PBEsol gives YNi4In (F-43m) a heat of formation of -0.4 eV/atom.
mBEEF predicts that Cu₃RhTi₄ (P4mm, No. 99) has a heat of formation of -0.3 eV/atom.